ordered Hf0.75Zr0.25O2 (space group P-4m2) was studied in LAK (remark: doubtful: it includes the strain energy of another functional's geometry), where its heat of formation equals -3.87 eV atom⁻¹. Within GFN1-xTB (tight binding), In4NPAs2 (space group I-4) is found to have an elastic constant C44 of 21.87 GPa, a ν_VRH of 0.364, an estimated Vickers hardness (empirical correlation) of 2.719 GPa, an isotropic aggregate V_P of 3.876 km s⁻¹, a transverse wave speed c_T in a polycrystalline solid of 1.791 km s⁻¹ and a θ_D^el of 207.7 K.